DFT (PBEsol) run on orthorhombic TiHf₂NbO₈ (Cmmm), neutral Li in an interstitial position, calculated in a cell of 24 atoms finished: density of states within about 0.4 eV of the Fermi level = 0.393 states/eV per atom, spin polarisation near the Fermi level = 48.29 %, net spin moment of the cell = 2.95 μB, largest spin moment on one atom = 0.478 μB
DFT (PBEsol) run on monoclinic CaH₂PbO₂Br₂ (Cm), I dopant on a Br site (site 2 of 2), site fraction 1/8 finished: substitution energy = 0.5 eV
DFT (PBEsol) run on monoclinic Nb₉Ni₂Pt₁₆ (C2/m), distant dopant pair finished: density of states within about 0.4 eV of the Fermi level = 0.581 states/eV per atom, interaction energy of the pair (negative for attraction) = -0.004 eV
PET-OMat-S (machine-learned potential) run on hexagonal Hf₂AlB₆ (P6/mmm), (101̄0) face, d_slab = 18.5 Å finished: surface energy = 3.0 J/m2